DFT results

r2SCAN run on Ca3TaNb2N6 (C2/m) finished: Im ε_inter at ħω = 0.5 eV = 4.3, Im ε_inter at ħω = 0.75 eV = 2.5, Im ε_inter at ħω = 1 eV = 2.8, Im ε_inter at ħω = 1.25 eV = 2.5, Im ε_inter at ħω = 1.5 eV = 2.2, Im ε_inter at ħω = 2 eV = 1.7
r2SCAN run on Pd5Cu2Ga (Pbam) finished: Im ε_inter at ħω = 0.5 eV = 85, Im ε_inter at ħω = 0.75 eV = 75, Im ε_inter at ħω = 1 eV = 47, Im ε_inter at ħω = 1.25 eV = 33, Im ε_inter at ħω = 1.5 eV = 25, Im ε_inter at ħω = 2 eV = 17
r2SCAN run on Zr3IrPtAuZn3 (P-6, #174) finished: Im ε_inter at ħω = 3 eV = 13, Im ε_inter at ħω = 5 eV = 10
r2SCAN run on RuIrPd (P3m1) finished: Im ε_inter at ħω = 0.5 eV = 200, Im ε_inter at ħω = 0.75 eV = 126, Im ε_inter at ħω = 1 eV = 85, Im ε_inter at ħω = 1.25 eV = 69, Im ε_inter at ħω = 1.5 eV = 54, Im ε_inter at ħω = 2 eV = 35
r2SCAN+rVV10 run on Zn3InSb3 (R-3, #148) finished: Im ε_inter at ħω = 3 eV = 21, Im ε_inter at ħω = 5 eV = 7.1
r2SCAN run on ZrRhSn (P-62c) finished: Im ε_inter at ħω = 3 eV = 19, Im ε_inter at ħω = 5 eV = 11
r2SCAN run on Cu5AgAu4 (P4/mmm) finished: Im ε_inter at ħω = 3 eV = 6.5, Im ε_inter at ħω = 5 eV = 4.7
r2SCAN run on Pb2OsO6 (P2_1/c, #14) finished: Im ε_inter at ħω = 0.5 eV = 18, Im ε_inter at ħω = 0.75 eV = 27, Im ε_inter at ħω = 1 eV = 25, Im ε_inter at ħω = 1.25 eV = 20, Im ε_inter at ħω = 1.5 eV = 13, Im ε_inter at ħω = 2 eV = 6.1
r2SCAN run on HfZr3Sb4 (R3) finished: Im ε_inter at ħω = 3 eV = 14, Im ε_inter at ħω = 5 eV = 13
r2SCAN run on Pd6Cu2Ge (C2/m) finished: Im ε_inter at ħω = 3 eV = 9.5, Im ε_inter at ħω = 5 eV = 6.0
r2SCAN run on Sc5Rh4Zn (P4/mmm) finished: Im ε_inter at ħω = 3 eV = 7.3, Im ε_inter at ħω = 5 eV = 12
r2SCAN run on NbV2Al2 (C2/m, #12) finished: Im ε_inter at ħω = 3 eV = 19, Im ε_inter at ħω = 5 eV = 9.3